Relaxed structures from a DFT study of the aqueous cleavage of the Si-O bond of Si(OH)2-O in the ring Si(OH)2O(SiH2O)3 (a cluster model of SiO2) by H2PO4⁻; 3 further explicit waters

They can include metastable forms and fragments. Learned potentials proposed many of the starting structures.

The reactants' complex (16 H, 13 O, 1 P and 4 Si atoms, charge -1, singlet), relaxed in B3LYP-D4 in a continuum of water:
34
pbc="F F F"
O -0.085 -0.142 -0.797
Si 1.235 0.127 0.13
O 1.233 1.551 0.895
O 1.379 -1.099 1.205
Si 1.3 -2.734 1.326
O 1.123 -3.394 -0.163
Si 1.521 -3.437 -1.75
O 2.629 -2.278 -2.081
Si 3.09 -0.709 -2.178
O 2.52 0.113 -0.876
O -2.886 3.952 1.785
P -2.182 2.765 0.959
O -1.537 3.554 -0.264
O -1.1 2.248 1.879
O -3.195 1.771 0.47
O -2.285 -0.785 0.472
O -0.926 1.995 -2.29
O -1.357 -0.208 3.048
H -0.936 -0.436 -0.336
H 0.362 1.858 1.288
H 0.121 -3.104 2.132
H 2.556 -3.212 1.937
H 0.299 -3.2 -2.544
H 2.132 -4.746 -2.051
H 4.563 -0.651 -2.149
H 2.536 -0.115 -3.411
H -1.297 2.973 -1.055
H -1.258 0.707 2.683
H -1.973 -0.811 1.406
H -2.708 0.111 0.419
H -0.17 2.33 -2.797
H -0.594 1.183 -1.835
H -0.449 -0.509 3.202
H -3.661 4.335 1.34

The products' complex (16 H, 13 O, 1 P and 4 Si atoms, charge -1, singlet), relaxed in B3LYP-D4 in a continuum of water:
34
pbc="F F F"
O 1.236 -2.154 1.813
Si 0.02 -1.478 0.975
O -0.519 -2.503 -0.158
O -1.236 -1.112 1.936
Si -1.935 -0.026 2.94
O -1.329 1.468 2.66
Si -1.117 2.673 1.567
O -1.866 2.306 0.163
Si -2.233 1.33 -1.101
O -1.059 1.377 -2.245
O 2.775 1.057 0.671
P 1.85 0.538 -0.386
O 2.553 -0.734 -1.046
O 1.388 1.507 -1.44
O 0.52 -0.059 0.292
O 2.764 -0.302 2.993
O -0.747 -0.703 -4.022
O 0.846 -2.197 -2.472
H 1.831 -1.543 2.33
H -0.048 -2.504 -1.031
H -1.627 -0.38 4.339
H -3.387 -0.04 2.673
H 0.326 2.867 1.344
H -1.748 3.894 2.107
H -3.467 1.838 -1.736
H -2.442 -0.042 -0.59
H 1.977 -1.251 -1.68
H -0.093 1.417 -1.936
H 2.857 0.25 2.169
H 3.662 -0.593 3.211
H -0.902 0.083 -3.445
H -0.32 -0.352 -4.819
H 0.284 -1.673 -3.11
H 1.187 -2.959 -2.965

An intermediate (16 H, 13 O, 1 P and 4 Si atoms, charge -1, singlet), relaxed in B3LYP-D4 in a continuum of water:
34
pbc="F F F"
O 2.58 -0.166 0.559
Si 0.852 -0.326 0.578
O 0.958 -1.65 -0.45
O 0.751 -0.508 2.228
Si -0.433 -0.864 3.297
O -1.545 0.339 3.405
Si -2.334 1.541 2.628
O -1.338 2.316 1.582
Si -0.666 2.287 0.087
O 0.59 1.232 0.009
O -1.016 -0.575 0.51
P -2.056 -1.442 -0.224
O -3.336 -1.643 0.495
O -1.346 -2.841 -0.515
O -2.351 -0.786 -1.633
O 3.854 -0.346 -1.832
O 1.648 1.104 -2.664
O -0.388 -0.564 -3.34
H 2.915 0.574 1.083
H 1.856 -1.921 -0.687
H -1.111 -2.131 2.956
H 0.21 -0.967 4.623
H -2.746 2.524 3.649
H -3.499 1.002 1.901
H -1.698 1.968 -0.918
H -0.096 3.627 -0.159
H -0.725 -0.255 -4.195
H -0.366 -2.676 -0.592
H 4.7 0.125 -1.813
H 2.487 0.604 -2.526
H 3.485 -0.264 -0.913
H 0.366 0.046 -3.118
H -1.563 -0.673 -2.26
H 1.362 1.31 -1.752

An intermediate (16 H, 13 O, 1 P and 4 Si atoms, charge -1, singlet), relaxed in B3LYP-D4 in a continuum of water:
34
pbc="F F F"
O 1.439 1.428 -1.324
Si 0.56 0.12 -0.818
O 1.024 -1.449 -0.963
O -0.595 0.437 0.342
Si -1.523 1.732 0.733
O -0.604 3.084 0.814
Si 0.853 3.819 0.913
O 1.997 2.76 1.418
Si 2.886 1.421 1.129
O 1.903 0.152 0.671
O -0.526 0.171 -2.177
P -1.538 -0.871 -2.8
O -0.962 -2.262 -2.601
O -2.881 -0.749 -1.9
O -1.925 -0.448 -4.176
O -1.679 -3.689 -0.409
O -1.137 -2.012 1.703
O 1.473 -1.746 2.326
H 1.122 1.84 -2.14
H -1.338 -2.642 0.967
H -2.114 1.451 2.056
H -2.562 1.964 -0.288
H 0.761 4.881 1.933
H 1.213 4.368 -0.409
H 3.505 1.002 2.402
H 3.892 1.681 0.088
H 0.446 -1.941 -1.596
H -2.791 -1.136 -1.012
H -1.46 -3.187 -1.236
H -1.09 -1.141 1.262
H -2.621 -3.903 -0.485
H 1.988 -2.534 2.094
H 1.762 -0.618 1.342
H 0.522 -1.982 2.141
